{"formula": "uncovered (110) face of tungsten", "case": "surface W atom (bonded to H and 10 W, and to C of the adsorbate; level with the adsorbate-free surface's top heavy atom; one of 3 alike) beside intact adsorbed (2,4-dimethylpentadienyl)(ethylcyclopentadienyl)ruthenium, coverage 0.88 per nm²", "xc": "PBEsol ΔSCF on r2SCAN+rVV10 geometries", "remark": "its lab check passed, but had no case like this; partly dissociated, with a bond stretched by over 18%", "W 4f7/2 core-level binding energy relative to EF (calibrated against one experimental peak) [eV]": 31.24, "W 4f7/2 binding energy shift relative to the substrate peak [eV]": -0.16}